## manganese copper antimonide Mn2Cu9Sb in P4/mmm, No. 123, with the lattice vectors of Mn2Ni9Sb
r2SCAN meta-GGA results
calculated band gap Eg: 0.00 eV

## rubidium barium cadmium sulfide Rb2BaCd2S4 in C2/m, No. 12
PET-MAD-S 1.6 (machine-learned potential) results
average volume per atom: 31.1 Å³ per atom